DFT results

| compound | space group | system | functional | G [GPa] | Young's modulus (Y) [GPa] |
|---|---|---|---|---|---|
| Mo3B2 | Cmmm | - | r²SCAN | 189 | 472 |
| Ti2RbOTe2 | P4/mmm | spin-unpolarized | r2SCAN+rVV10 | 32 | 81 |
| PbGe2O6 | C2/m | - | r²SCAN | 82 | 212 |
| hexagonal LaBr3 | P63/m | - | r²SCAN | 15 | 39 |
| Na2UTiO6 | P21/c | - | r²SCAN | 72.4 | 179 |
| ZnAuTa | P63/mmc | - | r²SCAN | 66 | 177 |
| Nb3RbO2N4 | Cmcm | - | r2SCAN+rVV10 | 34 | 89 |
| Zn4CsAs3 | P4/mmm | - | r2SCAN+rVV10 | 26 | 64 |
| CoNi3O4 | Pm-3m | - | r²SCAN | 91 | 240 |
| C14 Be2W | - | - | GGA-PBE | 171.4 | 408 |
| Co2B | I4/mcm | - | r²SCAN | 132.9 | 344 |
| Sc3Y5O12 | P-1 | - | r²SCAN | 82 | 211 |
| skutterudite-type NiP3 | - | - | r²SCAN | 84.3 | 207 |
| RhLaC2 | Amm2 | - | r²SCAN | 68 | 177 |
| NaOCN | Fdd2 | - | GGA-PBE | 6.4 | 17 |
| RbBaBi | P63/mmc | - | r2SCAN+rVV10 | 14.9 | 36.7 |
| YBO3 | Pnma | - | r²SCAN | 52 | 139 |
| Mn6Rb5F17 | Immm | - | r2SCAN+U | 28 | 73 |
| KNbAs2O8 | R-3 | - | r2SCAN+rVV10 | 19 | 41 |
| MoLaN3 | R3c | - | r²SCAN | 49 | 132 |
| ZnBa2As2 | Ibam | - | r2SCAN+rVV10 | 22 | 57 |
| Li4Pt2SnSi | P-4m2 | - | r²SCAN | 41 | 107 |
| MoVC2 | P63/mmc | - | GGA-PBE | 183 | 460 |
| NiTiAs | P-62m | - | r²SCAN | 87 | 223 |